DFT results

FeTlK2O4 (space group I-4) was studied in PBEsol+DMFT (remark: not the ground state), where its largest screened d-shell local moment in the paramagnetic phase equals 4.624 μ_B and its largest equal-time local magnetic moment of any d shell equals 4.660 μ_B.
Within DFT-PBEsol, a neutral Ag vacancy (site 1 of 3) in Ba2Ag4BiAs3 (space group P-4m2) (30-atom cell) is found to have an electronic density of states near the Fermi level (within about 0.4 eV) of 0.341 states/eV per atom.
Ni4Zr3Ge2Si2 (space group Immm) was studied in PET-OMat-S (machine-learned potential), where its volume per atom equals 14.8 Å^3/atom.
Al2CuCo3 (space group P4mm) was studied in HISS, where its maximum local spin moment equals 1.843 μ_B.
Within MVS, WVTi (100) (space group P4/nmm) (10.8 Å film) is found to have a work function of 3.76 eV.
Within r2SCAN+SOC, the Sn_Ta defect in a sheet of Ta2PtSe6 (1 in 6) is found to have an electronic density of states near the Fermi level (within about 0.4 eV) of 0.228 states/eV per atom.
Within EAM (force field), NiPt5Fe4 (space group P4/mmm) is found to have a volume per atom of 12.8 Å^3/atom.
The C_i^0 defect in SnLaMg (space group P63/mmc) (36-atom cell, from the pure elements) was studied in DFT (r2SCAN), where its defect formation energy equals 1.56 eV.
Within DFT (r2SCAN), the Pb_Ga defect in wurtz-stannite GaCd2AgS4 (1 in 4) is found to have a net magnetic moment of the simulation cell (spin only) of 1 μ_B and a maximum local spin moment of 0.174 μ_B.
CuAg4 (110) (space group P4/mmm) (8.1 Å film) was studied in LDA (VWN) (remark: doubtful: it includes the strain energy of another functional's geometry), where its γ_surf equals 1.35 J m⁻².
Within DFT-PBEsol, Ir2FeTi3 (101) (space group P4/mmm) (5.6 Å film) is found to have a work function of 3.89 eV.
The W_Hf^0 defect (site 2 of 3) in W3Hf3C4Si2 (space group P3m1) (48-atom cell) was studied in DFT (r2SCAN) (remark: doubtful: the cells may differ in a second way, such as a distortion that only some of them made, so their differences needn't come from the stated change), where its largest displacement magnitude among host-lattice atoms equals 0.288 Å.
SnSrS2 (space group P21/m) was studied in DFT-PBEsol, where its minimum nearest-neighbour distance equals 2.730 Å.
In2BP3 (space group I-4m2) was studied in mTASK, where its calculated E_gap equals 1.00 eV.
Sn8Ni3Mn (space group P422) was studied in DFT-PBEsol, where its formation enthalpy equals -0.15 eV/atom.
Within PBEsol+DMFT, the Pb_Sb defect in SnNiSb (space group R-3m) (1 in 8) is found to have a largest screened d-shell local moment in the paramagnetic phase of 0.064 μ_B and a largest equal-time local magnetic moment of any d shell of 0.958 μ_B.
The Ba_i^0 defect in Cu3BaS3 (space group R-3) (28-atom cell, from the pure elements) was studied in r2SCAN+SOC (remark: doubtful: it includes the strain energy of another functional's geometry), where its defect formation energy equals -3.40 eV.
A neutral H interstitial in Ti2Pt2Pd (space group P4/mbm) (30-atom cell, from the pure elements) was studied in hybrid DFT (HSE06) (remark: doubtful: it includes the strain energy of another functional's geometry), where its defect formation energy equals 0.21 eV.
Within HSEsol, a (101) slab of Zn3TiZr2 (about 12 Å thick ({310} on the underlying cubic axes)) is found to have a calculated E_gap of 0.00 eV.
The In_Sn defect (site 1 of 2) in Sn3Pt12Ti (space group P4/mmm) (1 in 6) was studied in DFT (r2SCAN), where its substitution energy equals -0.44 eV.
Within HISS, cubic KTO is found to have a calculated largest energy gap near the Fermi level of 4.365 eV and a calculated HOMO-LUMO gap of 4.365 eV. Experiment gives it a band gap of 3.5 eV (perovskite, approximate).
The I_Se defect in a sheet of Bi2S2Se (1 in 7) was studied in r2SCAN+D4, where its substitution energy equals 0.93 eV.
Within MVS, the V_Pd^0 defect in NiPdCo4 (space group P-6m2) (54-atom cell) is found to have an electronic density of states near the Fermi level (within about 0.4 eV) of 0.826 states/eV per atom, an electron spin polarization in an energy window around EF of -67.70 % and a maximum local spin moment of 1.923 μ_B.
AlPtCoIr (110) (space group P4mm) (3.9 Å film) was studied in hybrid DFT (HSE06) (remark: doubtful), where its electron spin polarization in an energy window around EF equals -6.66 %.
Within DFT-PBEsol, the Sn_Si defect (5-fold site) in ZnAu4Sr2Si3 (space group C222) (1 in 9) is found to have a substitution energy of -0.07 eV.
Sc2PBi (11-20) (space group P63/mmc) (7.6 Å film) was studied in hybrid DFT (HSE06), where its electronic density of states near the Fermi level (within about 0.2 eV) equals 0.089 states/eV per atom.
Within DFT-PBEsol, Cu2MgSiTe4 (space group Pmn21) is found to have a mh* (harmonic average over directions) of 0.285 m_0.
InY3Mg2 (space group P-3m1) was studied in optB86b-vdW, where its electronic density of states near the Fermi level (within about 0.2 eV) equals 0.939 states/eV per atom.
Within HISS, Mo2SSe2Te (space group Cm) is found to have a calculated minimum vertical band gap of 1.702 eV and a mh* (harmonic average over directions) of 1.014 m_0.
The (11-20) face of dipotassium ditelluride (KTe) (space group P63/mmc) (5.6 Å film) was studied in HSE12, where its calculated minimum vertical band gap equals 2.154 eV.
CdSrBaAs2 (space group Cmc21) was studied in rev-vdW-DF2, where its calculated largest energy gap near the Fermi level equals 0.487 eV and its calculated HOMO-LUMO gap equals 0.487 eV.
Within SCAN+rVV10, PdAu5In2 (space group Pbam) (remark: doubtful: it includes the strain energy of another functional's geometry) is found to have a formation enthalpy of -0.23 eV/atom.